DFT results

SF6 on hydroxyl-covered β-Ga2O3(010), terminal OH density 5.8 nm⁻², bridging OH density 5.8 nm⁻², associative (non-dissociative) adsorption at 0.73 nm⁻² by r2SCAN+rVV10 → shortest nonbonded distance from adsorbate F to surface Ga 2.79 Å, largest change in S-F bond length on adsorption 0.017 Å